The B_{Ge}–Sb_{Ge} pair in Ge (at the measured lattice, charge 0, atom: B with 3 Ge at 2.14 Å and 1 Sb at 2.33 Å, part of the defect) was studied in r²SCAN ΔSCF (remark: such values missed their lab check, which had only other elements; one k-point can split like atoms by about 0.3 eV), where its B 1s BE shift referenced to the boron-on-germanium defect with charge -1 equals 0.45 eV, its initial-state contribution to the B 1s core-level shift relative to substitutional B on the Ge site in charge state -1 equals 0.46 eV and its final-state relaxation contribution to the B 1s BE shift (reference: B on the Ge sublattice at charge -1) equals -0.01 eV.
The B_{Si}–V_{O} pair in zircon-type HfSiO₄ (charge +1, atom: B with 3 O at 1.38 to 1.39 Å, part of the defect) was studied in r²SCAN ΔSCF (remark: such values missed their lab check, which had only other elements), where its B 1s BE shift referenced to the boron-on-silicon defect with charge -1 equals 0.63 eV, its initial-state contribution to the B 1s core-level shift relative to substitutional B on the Si site in charge state -1 equals 0.45 eV and its final-state relaxation contribution to the B 1s BE shift (reference: B on the Si sublattice at charge -1) equals 0.18 eV.
A B atom (bonded to 3 F, and to 3 W of the surface) of intact adsorbed BF3 on bare W(110) (coverage 0.88 per nm²) was studied in r²SCAN ΔSCF on r²SCAN+rVV10 geometries (remark: not checked against measurements), where its work-function-corrected B 1s binding energy shift vs. B with 3 bonded F neighbours in BF₃ vapour (Φ of the adsorbate-free surface added) equals -5.21 eV, its B 1s binding-energy shift excluding final-state relaxation, with the pre-adsorption surface work function added (reference: B bonded to 3 F in gas-phase BF₃) equals -0.24 eV and its final-state (FS) term of the B 1s CLS (ref. B bound to 3 F in BF₃ gas, adsorbate-free surface WF added) equals -4.97 eV.
B on Si's site next to Sc on Si's site in 4H-SiC (P63mc) (4H polytype, charge 0, on the Si site with 4 C at 1.88 to 1.89 Å, atom: B with 4 C at 1.61 to 1.84 Å, part of the defect) was studied in HSE06 ΔSCF on r²SCAN geometries (remark: such values missed their lab check, which had only other elements), where its B 1s BE shift referenced to the boron-on-silicon defect with charge -1 equals 0.81 eV.
Within r²SCAN ΔSCF on r²SCAN+rVV10 geometries, a B atom (bonded to 3 F, and to O of the surface) of intact adsorbed BF3 on bare anatase TiO2(101) (coverage 0.86 per nm²) (remark: not checked against measurements) is found to have a B 1s binding energy shift relative to B bonded to 3 F in gas-phase BF₃ of -3.86 eV, a B 1s CLS in the initial-state approximation, relative to B bonded to 3 F in an isolated BF₃ molecule of -1.28 eV and a B 1s final-state shift (screening part only) vs. B bonded to 3 F in BF₃(g) of -2.58 eV.